Computed values

When the intermediate in the aqueous cleavage of the Si-N bond of Si(OH)3-NHSiH3 (a cluster model of silicon nitride) by water (3 further explicit waters, in pure water, associative path; at this point: adduct) is calculated with ωB97M-V/SMD//B3LYP-D4, the Si-N Wiberg bond order (bond to the leaving group) is 0.35, the intrinsic atomic orbital charge on the central Si is 1.86 e and the intrinsic atomic orbital charge on the leaving N is -0.94 e.
When the gas-phase reaction Si(OCH3)3(CH2CH2CH3) + SiF(OH)(OSiH3)2 → Si(OCH3)2(CH2CH2CH3)(OSiF(OSiH3)2) + CH3OH (second reactant: a molecular model of a silanol beside a fluoride; surface modeled: silica) is calculated with transition-state theory with Eckart tunneling on ωB97M-V//ωB97X-D3(BJ) (remark: not checked against measurements), the log10 of the rate constant in cm³ molecule⁻¹ s⁻¹ (100 °C, high-pressure limit) is -26.6, the log10 of the rate constant in cm³ molecule⁻¹ s⁻¹ (200 °C, high-pressure limit) is -24.9, the log10 of the rate constant in cm³ molecule⁻¹ s⁻¹ (300 °C, high-pressure limit) is -23.8 and the log10 of the rate constant in cm³ molecule⁻¹ s⁻¹ (400 °C, high-pressure limit) is -22.9.
We ran HSEsol on Sn-site Y (Y_Sn) in rutile SnO2 (P4_2/mnm, tetragonal) (in its lowest form at each charge) (remark: not checked against measurements) and found that its relaxation volume (charge -1, Fermi level at the valence band top) is 9.9 Å³, its relaxation volume (charge -1, Fermi level at the conduction band bottom) is 1.3 Å³, its slope of the formation energy with tensile biaxial strain in the (001) plane (charge -1, Fermi level at the valence band top) is -145 meV/% and its slope of the formation energy with tensile strain under uniaxial stress along [100] (charge -1, Fermi level at the valence band top) is -29 meV/%.
When a Zn atom (bonded to 4 O; 2.77 Å from the defect) at interstitial H (charge -1; as H on metal; nearest metals Zn at 1.7 Å, Zn at 1.7 Å, Zn at 2.5 Å, Zn at 2.7 Å and Zn at 2.8 Å) in amorphous InZnO_x (In/Zn = 1/3) is calculated with HSE06 on r²SCAN geometries (remark: such values missed their lab check; a learned potential made the glass; usually not the lowest form at this charge), the quadrupole coupling C_Q of ⁶⁷Zn is 31.2 MHz.
We ran transition-state theory on optB88-vdW//r²SCAN+rVV10 on MoO2Cl2 adsorbed on a full inhibitor layer of butanethiol (bound by BuSH + OH* → C4H9S* + H2O; 4.1 per nm²), less one molecule per cell, on amorphous MoO3 with 4.1 OH per nm² (a model of molybdenum's native oxide) (1.46 nm² cell) (remark: not checked against measurements; one patch of a glass that a learned potential made; with estimated vibrations) and found that its Arrhenius activation energy of molecular desorption (400 °C) is 0.99 eV, its log10 of the rate constant of molecular desorption in s⁻¹ (250 °C) is 7.5, its log10 of the rate constant of molecular desorption in s⁻¹ (400 °C) is 9.7 and its log10 of the rate constant of molecular desorption in s⁻¹ (550 °C) is 11.0.
When the gas-phase reaction MgCl(hmds) → MgCl + hmds (hmds: bis(trimethylsilyl)amido) is calculated with CCSD(T)//PBE0-D3(BJ) (remark: not checked against measurements), the bond dissociation enthalpy at 298 K is 406.5 kJ/mol.
We ran ωB97M-V//ωB97X-D3(BJ) on the gas-phase dissociation acnac⁺ (rearranged) → CH3NCCHC(O)CH3 + CH3⁺ (parent molecule: the neutral radical of the 4-methylamino-3-penten-2-onato ligand) (remark: not checked against measurements) and found that its dissociation energy at 0 K is 5.34 eV.
When zinc-blende SiC (3C, F-43m) containing 4.5×10²⁰ N atoms/cm³ in place of 0.926% of the Si atoms (periodic array of neutral dopants, at the undoped r2SCAN lattice, site symmetry 3m, no spin-orbit coupling) is calculated with TASK on r²SCAN geometries (remark: not checked against measurements), the dopant scattering potential for electrons (rms matrix element times cell volume, between states 1.44 Å⁻¹ apart and 0.00 eV from the band edge) is 47 eV Å³.
When an O atom (neighbours Zn at 1.90 Å (which has 4 O), Zn at 1.92 Å (4 O), Zn at 2.00 Å (4 O), Zn at 2.01 Å (5 O)) in amorphous In-Ga-Zn-O (In:Ga:Zn = 4:2:3) (defect-free, quenched sample 1, 1 eV broadening, energy scale calibrated to ZnO's measured peak) is calculated with r²SCAN with half a core hole (remark: such values missed their lab check; a learned potential made the glass), the onset of the O K-edge absorption (where the cross-section reaches 0.25 Mb) is 532.50 eV, the centroid of the O K-edge absorption (over 528 to 548 eV) is 539.15 eV, the peak energy of the O K-edge absorption (1st of 3 peaks) is 535.8 eV, the peak energy of the O K-edge absorption (2nd of 3 peaks) is 537.5 eV and the peak energy of the O K-edge absorption (3rd of 3 peaks) is 543.3 eV.
We ran DFT-r2SCAN on the V_N–H complex in NbN (P-6m2, hexagonal) (H next to 6 Nb and 2 N) (remark: not checked against measurements) and found that its binding energy of interstitial H to the vacancy (positive if they attract, without zero-point energy) is 0.47 eV and its binding energy of interstitial H to the vacancy (positive if they attract, with zero-point energy) is 0.63 eV.
We ran a collision-limit estimate on r²SCAN-D4//PBE0-D3(BJ) on the gas-phase reaction Mg(C5Me5)2 → Mg(C5Me5) + C5Me5 (remark: not checked against measurements) and found that its log10 of an upper bound on the high-pressure rate constant in s⁻¹ (200 °C) is -10.6, its log10 of an upper bound on the high-pressure rate constant in s⁻¹ (300 °C) is -4.9 and its log10 of an upper bound on the high-pressure rate constant in s⁻¹ (400 °C) is -1.0.
When Mo_Rh in RhAl(110) (Al/Rh-terminated, site depth 4.3 Å) is calculated with r²SCAN+rVV10 on rescaled rev-vdW-DF2 geometries (remark: the same calculation in rev-vdW-DF2 missed its lab check on pure metals), the substitution energy (Mo taken from solid Mo, Rh returned to solid Rh) is 2.86 eV.
When an N dangling bond (backed by three Ga) with added H near the interface of Al2SiO5 on GaN(0001) (1.2 Å into the GaN from interface 2, the N face, (000-1), of GaN against Al2SiO5) is calculated with DFT-HSE06 (remark: one site in one model), the net spin moment (charge state +2) is 0.00 μB.
We ran r²SCAN+rVV10 on O on S's site beside O on S's site in the same plane in free-standing monolayer 2H-MoS2 (remark: not checked against measurements) and found that its formation energy when neutral (from O2 gas and α-S) is -2.66 eV.
When a vacancy of Si next to a vacancy of Si in diamond cubic Si (Fd-3m) (charge +1, spin 1/2, about C2h symmetry, nucleus: Si with 4 Si at 2.35 to 2.37 Å, 5.91 Å from the atom with the most spin, mean of 4 alike) is calculated with DFT-HSE06 (remark: the ground state is unsure; not the lowest state that a search found; the isotropic part lacks core polarization), the principal ²⁹Si hyperfine value (smallest in size) is -6.29 MHz, the principal ²⁹Si hyperfine value (middle in size) is -6.83 MHz and the principal ²⁹Si hyperfine value (largest in size) is -10.4 MHz.
When the gas-phase reaction Al(iPr-amd)(CH3)2 → Al(CH3CH(CH2)NC(CH3)NCH(CH3)CH3)(CH3) + CH4 (iPr-amd: N,N'-diisopropylacetamidinate) is calculated with transition-state theory on PBE0-D3(BJ) with Lindemann falloff (remark: the same calculation in ωB97M-V missed its lab check on main-group rates), the log10 of the rate constant in s⁻¹ (300 °C, in 100 Pa of N2) is -12.2.
When BaTiO3 (perovskite) ((001) film at -3% biaxial strain, space group P4mm, pseudocubic axes a ≤ b, single domain at 0 K and fixed strain) is calculated with r²SCAN+rVV10 with PBEsol's Born charges and ε∞ (remark: this method missed its lab check; the cell is polar, so this may be a frozen ferroelectric's response), the permittivity between fields of ±1 MV/cm (normal to the film) is 18.9, the polarization induced by 1 MV/cm (normal to the film, in the stiffer sense) is 1.59 μC/cm² and the energy density stored at 1 MV/cm (normal to the film, in the stiffer sense) is 0.79 J/cm³.
We ran PBE0-D3(BJ) on gaseous Ru(tfac)2 (tfac: trifluoroacetylacetonato) and found that its energy of the singlet relative to the triplet is 61.4 kJ/mol.
We ran DFT-HSE06 on H interstitial in amorphous In-Ga-Zn-O (In:Ga:Zn = 2:2:1) (mean over 6 sites with 2 In around the site) (remark: a learned potential made the glass; not checked against measurements; in r2SCAN it would probably ionise first at some sites) and found that its lowest single-hop barrier (charge -1, H moves among the metals) is 0.70 eV.
When the F interstitial (F_i) in Co (Fm-3m, cubic) (ferromagnetic, under 1 bar of F2, if no compound forms) is calculated with r²SCAN on rescaled RPBE geometries (remark: not checked against measurements; this functional tends to overestimate metals' moments), the log10 of the solubility in F atoms per host atom (100 °C) is -15.7, the log10 of the solubility in F atoms per host atom (400 °C) is -10.6 and the log10 of the solubility in F atoms per host atom (800 °C) is -8.2.
We ran ωB97M-V//PBE0-D3(BJ) on the gas-phase reaction SiEtCl3 → SiCl3 + Et and found that its bond dissociation enthalpy at 298 K is 385.1 kJ/mol, its Gibbs energy of reaction at 298 K and 1 bar is 329 kJ/mol, its Gibbs energy of reaction at 500 K and 1 bar is 289 kJ/mol and its Gibbs energy of reaction at 700 K and 1 bar is 251 kJ/mol.
We ran HSE06 on r²SCAN+rVV10 geometries on gallium-doped Hf0.5Zr0.5O2 in the polar Pca2_1 phase, Ga on 6.25% of cation sites with compensating V_O on 1.56% of O sites ((001) film at -3% biaxial strain, one quasi-random Hf15Zr15Ga2O63 cell, lowest unconstrained path found for polarization reversal in 32 formula units) (remark: not checked against measurements; the path passes a structure below both polar states) and found that its switching barrier is 31.8 meV per formula unit.
When the reaction TiCp(NH)Cl2* → Ti(HCl)CpNCl* on N/Ti-terminated TiN(100) is calculated with r²SCAN+rVV10//rev-vdW-DF2 (remark: this method puts whole depositions too far uphill), the reaction energy (each species adsorbed separately) is 2.80 eV.
We ran HSE06 on r²SCAN+rVV10 geometries on monoclinic (P21/c) HfO2 with Ti on 6.25% of the cation sites (clamped to the polar phase's (111) plane at +1% biaxial strain, in its own lowest orientation, one quasi-random Hf30Ti2O64 cell) (remark: not checked against measurements; the monoclinic phase is strongly distorted) and found that its calculated band gap (counting any defect levels) is 5.01 eV.
We ran CCSD(T)//ωB97X-D3(BJ) on gaseous IrCl2Br (name: bromodichloroiridium) (remark: not checked against measurements) and found that its vertical ionization energy is 9.53 eV and its vertical electron affinity is 3.21 eV.
We ran rev-vdW-DF2 on an adsorbed layer of NH on Al-terminated Al3Ti(110) (1.4 nm² cell) (remark: the surface itself rearranges; at best metastable in rev-vdW-DF2; may be far too high, as forms that rebuild the surface were set aside) and found that its work function (15.0 per nm²) is 3.32 eV.
When Si-site Ni (Ni_Si) in 3C-SiC (in its lowest form at each charge) is calculated with DFT-HSE06 (remark: not checked against measurements), the isotropic principal value of the elastic dipole (positive if it expands the crystal) (charge -1, Fermi level at the valence band top) is 4.4 eV.
We ran rev-vdW-DF2//r²SCAN+rVV10 on the reaction Co(hfac)* + Hhfac(g) → Co(hfac)2* + H* (on O) at a top Co atom (originally bonded to 5 O) on CoO(100) at zero adsorbate coverage (1.42 nm² cell) (remark: not checked against measurements; crowded by its periodic images; its electronic state is in doubt) and found that its reaction energy of the ligand's uptake is -2.01 eV.
We ran DFT-r2SCAN on an interstitial N2 molecule in amorphous In-Ga-Zn oxide (In:Ga:Zn = 2:3:1) (charge 0, as an N2 molecule, with N bonded to In at 2.53 Å, and N bonded to no metal) (remark: a learned potential made the glass) and found that its N-N bond length is 1.094 Å, its highest harmonic wavenumber of the defect's atoms, with the host held is 2376 cm-1 and its mean Bader charge of that N is -0.05 e.
We ran DD-PBE0 on r²SCAN geometries on one additional Mo atom in an amorphous borosilicate network with four B atoms per 15 Si atoms (charge 0, mean over cells) (remark: not checked against measurements; the glass is a bond-switching model) and found that its barrier to migrate 10 Å from its lowest site is 1.92 eV.
We ran DFT-PBEsol on randomly placed Ni vacancies in NiSi (Pnma) (3.1 per 100 lattice sites, or 6% of the Ni sites) and found that its density is 5.92 g/cm³ and its volume change from the perfect crystal with as many sites (uncertain by 0.5 points or more) is -1.5 %.
We ran rev-vdW-DF2//r²SCAN+rVV10 on the reaction HfCl4 → HfCl3* + Cl* on ruthenium (0001) with 100% of its fcc hollows filled by adsorbed H (1.01 nm² cell) (remark: r2SCAN+rVV10 missed its lab check on barriers) and found that its activation barrier (from the adsorbed state) is 1.04 eV and its transition-state energy (relative to the separated reactants) is 0.64 eV.